Computed values

| crystal | case | method | remark | energy change on filling the oxygen vacancy from ½N2 (charge 0 before and -1 after, Fermi level at the conduction band edge, negative if favourable) [eV] | energy change on filling the oxygen vacancy from ½N2 (charge +2 before and -1 after, Fermi level at the conduction band edge, negative if favourable) [eV] |
|---|---|---|---|---|---|
| substitutional N at the O site in low-density amorphous InGaZnO4 (ρ = 4.75 g/cm³) | at the position of a host O atom formerly bound to In (2.11 Å), In (2.14 Å) and In (2.26 Å) | DD-PBE0 | a learned potential made the glass; not checked against measurements, and a related check on crystals missed; one site in one model | 0.40 | -1.92 |